| Compound | Symmetry | Case | Method | Remark | Result |
|---|---|---|---|---|---|
| α-cristobalite SiO2(101) with 4.9 single silanols per nm² | - | etch step (*O)SnF3 + HCl(g) → *OH + SnClF3(g) (HCl breaking the last Sn-O back bond; once the site has reacted with 2 HF; Sn in place of the reacting Si atom; the site also has a dative bond to *OH), 1.63 nm² cell | r2SCAN+rVV10 | - | length of the new O-H bond in the product 0.97 Å |
| clean Si(001)-2×1 | - | band of the Ge-H stretch of GeH bonded to three Si (one mode per cell) at the reacting site after the step AsH3(g) → AsH2* + H* (at neighbouring atoms of two dimers in one row (bare Si and bare Ge)), 2.4 nm² cell | rev-vdW-DF2 | not checked against measurements; the product may have lower forms | infrared intensity (per cell, field normal to the surface) 16 km/mol |
| low-density amorphous InGaZnO4 (4.75 g/cm³) | - | O atom (bonded to 1 In, 1 Ga and 2 Zn; 3.96 Å from the defect) at interstitial H (charge -1; as a hydroxyl; nearest metals Ga at 2.5 Å, Zn at 2.7 Å, In at 2.8 Å, In at 3.1 Å and In at 3.1 Å) | HSE06 on r2SCAN geometries | such values missed their lab check; a learned potential made the glass; metals trap two of the electrons, and in HSE06 such forms are almost never as stable as charge +1; includes a lasting rearrangement of the glass | quadrupole coupling C_Q of ¹⁷O 3.38 MHz |
| reaction 2 MoOCl3(g) + Si2H6(g) → Mo(s) + MoO2Cl2(g) + 2 SiCl2(g) + 3 H2(g) | - | - | ωB97M(2) with measured sublimation enthalpies | the same calculation in ωB97M-V missed its lab check | reaction enthalpy at 298 K -0.66 eV |
| bcc Mo(110) / Nb-terminated A15 Nb3Al(001) junction | - | listed from the bottom up, matched at 12:3 surface cells, strained by up to 2.6%, close-packed rows parallel | LAK + Landauer transport | the same calculation in r2SCAN missed its lab check on sharp joins of pure metals; an idealized interface | specific resistance 1.75 fΩ m²; mean electron reflection probability (incident from the lower Mo) 69.1 %; mean electron reflection probability (incident from the upper Nb3Al) 55.8 %; Landauer conductance per area 0.3566 ×10¹⁵ S/m² |
| fully oxygen-covered TiN(111), with the O adatoms extending the N sublattice and a third of them carrying H | - | Si atom (in C6H19N2Si, which has no bond to the surface; bonded to 2 N and 2 C) of reacted SiMe2(NMe2)2 (turned into C6H19N2Si (with H from the slab, with no bond to the surface)), coverage 1.08 per nm² | r2SCAN+rVV10 | an idealized termination; other products may be lower | shortest bond length Si-N 1.70 Å; longest bond length Si-N 1.85 Å; shortest bond length Si-C 1.84 Å; longest bond length Si-C 1.87 Å; height above the adsorbate-free surface's top heavy atom 3.6 Å |
| gas-phase dissociative electron attachment e⁻ + SiMe(NC4H8) → SiMe + NC4H8⁻ | - | ligand: pyrrolidino | B2GP-PLYP-D3(BJ)//ωB97X-D3(BJ) | not checked against measurements | thermochemical threshold energy at 0 K 3.47 eV |
| isolated slab with 6 metal-atom layers built from bulk P42/nmc HfO2 in the (110) orientation | - | indexed on a 3.6 × 3.6 × 5.2 Å cell, at -3% biaxial strain, bare | r2SCAN+rVV10 | not checked against measurements; it may have no barrier to the lower form; only metastable; the k-mesh can miss a band edge | electron affinity (from the bulk band edge, mean of both faces) 3.55 eV |
| 4H-silicon carbide | - | Si_C–V_C, 4H polytype, charge 0, on the C site with 4 Si at 1.89 Å and the C site with 4 Si at 1.88 to 1.90 Å | r²SCAN | leaves out electrons in basins with no nucleus | Bader charge of Si (one atom 1.4 Å from the defect's centre, the lower in value of 2 sorts there) 1.28 e; Bader charge of Si (one atom 1.4 Å from the defect's centre, the higher in value of 2 sorts there) 1.53 e; Bader charge of Si (mean over 2 atoms 2.3 Å from the defect's centre) 1.99 e; Bader charge of Si (mean over 2 atoms 2.7 Å from the defect's centre) 2.47 e; Bader charge of C (mean over 4 atoms 2.8 Å from the defect's centre) -2.74 e; Bader charge of Si (one atom 3.1 Å from the defect's centre) 2.06 e |
| L10 GaTi | - | - | GGA-PBEsol | not checked against measurements | ballistic conductance per area (across the (001) plane) 0.644 ×10¹⁵ S/m²; ballistic conductance per area (across the (100) plane) 0.806 ×10¹⁵ S/m²; ballistic conductance per area (across the (110) plane) 0.867 ×10¹⁵ S/m²; ballistic conductance per area (across the (101) plane) 0.780 ×10¹⁵ S/m²; ballistic conductance per area (across the (111) plane) 0.844 ×10¹⁵ S/m²; ballistic conductance per area (mean over all planes) 0.795 ×10¹⁵ S/m² |
| LaAuAl3 | I4mm | r2SCAN structure | HSE | - | mean Fermi velocity 9.15 ×10⁵ m/s |
| non-crystalline In–Ga–Zn oxide with [In]:[Ga]:[Zn] = 1:4:1 | - | Zn atom (bonded to 4 O; 3.34 Å from the defect) at an O vacancy (charge 0; the missing O was bonded to 3 Ga; nearest metals Ga at 1.6 Å, Ga at 1.7 Å, Ga at 2.4 Å, Ga at 2.8 Å and Ga at 3.2 Å) | LAK on r2SCAN geometries | such values missed their lab check; a learned potential made the glass | quadrupole coupling C_Q of ⁶⁷Zn 18.6 MHz |